crystal & space group & case & method & remark & result \\
\hline
PtCu$_{2}$ & P$\bar{3}$m1 & - & optB88-vdW & - & ρλ perpendicular to the c-axis 7.294 10⁻¹⁶ Ω m²; bulk resistivity × MFP, c direction 11.69 10⁻¹⁶ Ω m² \\
Zn$_{2}$STe & P$\bar{4}$m2 & +3.6% biaxial strain in the (001) plane & DFT-PBEsol & - & strain component in the direction normal to (001) -4.430 % \\
CaSi2Ge2 & P-3m1 & - & DFT-PBEsol & - & mass density 3.873 g cm⁻³; average distance from each atom to its closest neighbor 2.580 Å; lattice parameter a 4.325 Å; lattice constant c 6.393 Å; mean distance d$_{avg}$ of the 4 nearest atoms from the Si site 2.519 Å \\
Al2InN3 & P-3m1 & - & DFT-PBEsol & - & electron effective mass m* 0.36 m_e \\
wurtzite ZnO & - & +1.5% uniaxial strain along [0001] & WC & - & lowest q = 0 optical phonon frequency ν$_{opt}$ (minus sign if imaginary) 106.2 cm⁻¹ \\
RuW2MoC4 & Pmm2 & - & DFT-PBEsol & - & N(E) within ~0.2 eV of E$_{F}$ 0.376 states/eV per atom; Voigt–Reuss–Hill shear modulus 252.8 GPa; isotropic Young's modulus in the Voigt–Reuss–Hill (VRH) scheme 623.5 GPa; isotropic Poisson ratio (VRH) 0.233; longitudinal sound velocity v$_{l}$ (polycrystalline) 7.583 km s⁻¹; transverse acoustic velocity v$_{T}$ in polycrystalline form 4.473 km s⁻¹ \\
La3PbTe4 & Pm-3m & - & rev-vdW-DF2 & doubtful & LaTe–PbTe mixing energy (Fm$\bar{3}$m endmembers as reference) 34.28 meV per atom \\
GeSiC$_{2}$ & P$\bar{4}$m2 & +1% uniaxial strain along [001] & DFT-PBEsol & - & average strain perpendicular to the loading direction -0.254 % \\